Compound; Space group; System; Functional; Remark; Surface energy γ [J/m²]; lab value
L12 Fe3Pd; Pm-3m; (111) surface, 8.6 Å film; PBE; -; 1.83; -
(11-20)-oriented AgCrTe2 surface; #160; 4.1 Å thick layer; r²SCAN; doubtful: it includes the strain energy of another functional's geometry; 0.35; -
(100)-oriented MgBi2O6 surface; #136; 4.9 Å thick layer; LAK; doubtful: it includes the strain energy of another functional's geometry; 1.19; -
(11-20)-oriented RbBa2PCl2 surface; #187; 8.9 Å thick layer; PBE; doubtful: it includes the strain energy of another functional's geometry; 0.40; -
(001)-oriented NiCu surface; #129; 7.0 Å thick layer; PET-OMat-S (machine-learned potential); -; 1.66; -
(11-20)-oriented ordered Ge2.5Si0.5C surface; #156; 7.2 Å thick layer; PET-OMAD-S (machine-learned potential); -; 0.77; -
(010)-oriented PbSiGe2 surface; #8; 10.5 Å thick layer; r²SCAN; doubtful: it includes the strain energy of another functional's geometry; 0.81; -
TiCoNiSi6; I4mm; (100) surface, 3.6 Å film; SevenNet-0 (machine-learned potential); -; 1.15; -
BaCoNiAs2; I-4m2; (100) surface, 6.1 Å film; PET-OMat-S (machine-learned potential); -; 0.71; -
(110)-oriented CsCl-type IrGa surface; -; 6.5 Å thick layer; LDA (VWN); doubtful: it includes the strain energy of another functional's geometry; 1.73; -
(010)-oriented BAlN2 surface; #31; 5.0 Å thick layer; PBEsol; -; 5.61; -
(100)-oriented Sc5InN6 surface; #12; 20.5 Å thick layer; PBE; -; 1.17; -
wilkmanite (Ni3Se4); C2/m; (001) surface, 15.8 Å film; PBEsol; -; 1.03; -
(0001)-oriented D019 Ti3Sn surface; -; 7.0 Å thick layer; SevenNet-l3i5 (machine-learned potential); -; 1.14; -
(110)-oriented FeCoNi2B2 surface; #42; 5.4 Å thick layer; MACE-MPA-0 (machine-learned potential); -; 2.73; -
(11-20)-oriented Ga2AsBi surface; #160; 8.5 Å thick layer; PET-OMat-S (machine-learned potential); -; 0.31; -
PdCo2; P63/mmc; (10-10) surface, 14.5 Å film; MEAM (force field); -; 1.99; -
(100)-oriented CoNiSi4 surface; #12; 12.3 Å thick layer; PBEsol; -; 1.55; -
(010)-oriented CdTaVO6 surface; #8; 5.5 Å thick layer; PBE; doubtful: it includes the strain energy of another functional's geometry; 0.68; -
(11-20)-oriented wurtzite magnesium oxide surface; -; 9.9 Å thick layer; r²SCAN; -; 1.55; MgO (Fm-3m): mean surface energy = 1 J/m² (298 K)
galena (PbS); Fm-3m; (110) surface, 10.4 Å film; PBEsol; -; 0.56; -
(111)-oriented vacancy-ordered double perovskite rubidium hexabromostannate surface; #225; 6.1 Å thick layer; PBEsol; -; 0.06; -
InLiO; P4/mmm; (110) surface, 6.4 Å film; PBE; -; 0.41; -
ThRu2Ge2; I4/mmm; (100) surface, 4.2 Å film; MACE-MPA-0 (machine-learned potential); -; 1.45; -